Compound & Method & E$_{form}$ [eV/atom] & measured \\
\hline
chalcocyanite (copper sulfate) & PBE & -1.02 & formation enthalpy -184.36 kcal/mol (chalcocyanite) \\